Calculated properties

DFT (r2SCAN) run on orthorhombic AuSc7Hf16N16 [Fmmm] finished: computed band gap = 0.00 eV
DFT (r2SCAN) run on Ca2Ni3Si2 [Pmma], (001) surface, no spin finished: surface energy = 1.08 J/m2
r2SCAN0 run on thortveitite (Sc2Si2O7) [C2/m] finished: formation energy = -3.54 eV/atom
r2SCAN+rVV10 run on MAX-phase Zr2InN, (10-11) face finished: surface energy = 1.82 J/m2
DFT (r2SCAN) run on monoclinic Ag7Te2Se2 [Cm] finished: formation energy = -0.08 eV/atom
r2SCAN+rVV10 run on orthorhombic CuTe finished: elongation of the equilibrium shape = 1.74, flatness of the equilibrium shape = 2.19, share of the equilibrium shape on its main form of face = 50 %, mean surface energy of the equilibrium shape = 0.34 J/m², formation energy of a 5 nm particle = 0.006 eV per atom, sphericity of the equilibrium shape = 0.76
DFT-PBEsol run on B27 TiSi finished: volume = 14.5 Å³/atom
DFT (r2SCAN) run on tetragonal MgZr2In5 [P4/mmm] finished: formation energy = -0.33 eV/atom
HSE06 with spin-orbit coupling run on monoclinic LaGeS3 [P21/c] finished: excess of the least direct gap over the band gap by HSE06 with spin-orbit coupling = 0.25 eV, narrowing of HSE06's band gap by spin-orbit coupling = 0.00 eV
r2SCAN+rVV10 run on Gd2NBr2 [P-3m1] (remark: the magnetic order is undecided) finished: net magnetic moment = 0.00 μB/atom
DFT (r2SCAN) run on tetragonal Sc4Ga2O [I4/mmm] finished: shear modulus = 60 GPa, Young's modulus = 149 GPa
DFT (r2SCAN) run on triclinic Cd3Zn8SnTe12 [P1] finished: electronic permittivity by r2SCAN = 8.38
OFR2 run on B2 MnZn finished: net magnetic moment = 0.00 μB/atom
DFT (r2SCAN) run on hexagonal Zr6MnTe2 [P-62m] finished: formation energy = -0.55 eV/atom
hybrid DFT (HSE06) run on orthorhombic BaCaGa4O8 [Imm2], neutral oxygen vacancy defect, O-rich finished: formation energy = 4.01 eV
DFT (r2SCAN) run on orthorhombic Sc5Rh2In4 [Pbam] finished: bulk modulus = 88 GPa
r2SCAN+rVV10 run on ZrTiTe3 [P-31c], (0001) surface finished: surface energy = 0.68 J/m2
DFT (r2SCAN) run on orthorhombic Y2Ir3Ge5 [Ibam], (010) face finished: adsorption energy of whole H2 in r2SCAN = -0.25 eV
the study of adsorption in HSE06 (starting from r2SCAN's structures) run on monoclinic Cu2ZrSe3 [C2/m], (20-1) face (remark: at this coverage) finished: adsorption energy of OH by HSE06 = 0.37 eV, adsorption energy of SH by HSE06 = 0.69 eV, adsorption energy of OH less that of SH by HSE06 = -0.32 eV
r2SCAN+rVV10 run on monoclinic MgSc2Te4 [C2/m] finished: density = 5.14 g/cm³, cohesive energy = 4.20 eV/atom
DFT (r2SCAN) run on orthorhombic Zr2O [Pbcn] finished: shear modulus = 97 GPa, Young's modulus = 244 GPa
DFT (r2SCAN) run on monoclinic Ti2S3 [C2/m] (remark: the magnetic order is undecided) finished: largest atomic moment = 0.23 μB, magnetisation = 0.00 T, size of the spin polarisation at Fermi level = 0.00 %, lead of parallel spins over the best other order = -2 meV per magnetic atom
DFT (r2SCAN) run on La17Sn6WO36 [P1], (001) surface finished: surface energy = 0.58 J/m2
DFT (r2SCAN) run on cubic ScIr3B [Pm-3m] finished: elongation of the equilibrium shape = 1, flatness of the equilibrium shape = 1, share of the equilibrium shape on its main form of face = 32 %, mean surface energy of the equilibrium shape = 2.228 J/m², formation energy of a 5 nm particle = -0.463 eV per atom, sphericity of the equilibrium shape = 0.97